Computed values

crystal  space group  case  method  binding energy of the first direct exciton [eV]  energy of the lowest optically active exciton [eV]
CuI  P-3m1  sheet, 1 layer  HSE06+BSE  0.862  2.505